Simulation summary

crystal, symmetry, theory, remark, E_f [eV atom⁻¹]
Pu2TaRh9, No. 164, r2SCAN, "doubtful: a missing or small moment may come from starting with too little spin, or none", -0.2